Computed values

GGA-PBEsol run on monoclinic IrPtGeSi in Pm, #6 (remark: doubtful: it includes the strain energy of another functional's geometry) finished: E_form = -0.62 eV/atom
LAK run on hexagonal BaFe2Al9 in P6/mmm, #191 finished: D(E) averaged from about 0.4 eV below to about 0.4 eV above EF = 0.569 states/eV per atom